{"compound": "La4O4ICl3", "space_group": "P4mm, tetragonal", "method": "r2SCAN + SOC", "VB spin splitting [meV]": 0.00, "magnitude of the conduction-band spin splitting [meV]": 0.00}
{"compound": "KDP", "space_group": "P2/c, monoclinic", "method": "r2SCAN + SOC", "VB spin splitting [meV]": 0.00, "valence-band spin-splitting coefficient α [eV Å]": 0.00, "magnitude of the conduction-band spin splitting [meV]": 0.00, "conduction-band spin-splitting coefficient α [eV Å]": 0.00}
{"compound": "C8H8Ag2N6O11Zn", "space_group": "P-1, triclinic", "method": "r2SCAN + SOC", "VB spin splitting [meV]": 0.00, "valence-band spin-splitting coefficient α [eV Å]": 0.00, "magnitude of the conduction-band spin splitting [meV]": 0.00, "conduction-band spin-splitting coefficient α [eV Å]": 0.00}
{"compound": "AgAsO3", "space_group": "C2/m", "method": "r2SCAN + SOC", "VB spin splitting [meV]": 0.00, "valence-band spin-splitting coefficient α [eV Å]": 0.00, "magnitude of the conduction-band spin splitting [meV]": 0.00, "conduction-band spin-splitting coefficient α [eV Å]": 0.00}
{"compound": "K2Ti(IO3)6", "space_group": "R-3", "method": "r2SCAN + SOC", "VB spin splitting [meV]": 0.00, "valence-band spin-splitting coefficient α [eV Å]": 0.00, "magnitude of the conduction-band spin splitting [meV]": 0.00, "conduction-band spin-splitting coefficient α [eV Å]": 0.00}
{"compound": "PbTaSbO6", "space_group": "P-31c, trigonal", "method": "r2SCAN + SOC", "VB spin splitting [meV]": 0.00, "valence-band spin-splitting coefficient α [eV Å]": 0.00, "magnitude of the conduction-band spin splitting [meV]": 0.00, "conduction-band spin-splitting coefficient α [eV Å]": 0.00}
{"compound": "BaCaCdCl6", "space_group": "P-31c, trigonal", "method": "r2SCAN + SOC", "VB spin splitting [meV]": 0.00, "valence-band spin-splitting coefficient α [eV Å]": 0.00, "magnitude of the conduction-band spin splitting [meV]": 0.00, "conduction-band spin-splitting coefficient α [eV Å]": 0.00}
{"compound": "RaPb2As2", "space_group": "R-3m, rhombohedral", "method": "r2SCAN + SOC", "VB spin splitting [meV]": 0.00, "valence-band spin-splitting coefficient α [eV Å]": 0.00, "magnitude of the conduction-band spin splitting [meV]": 0.00, "conduction-band spin-splitting coefficient α [eV Å]": 0.00}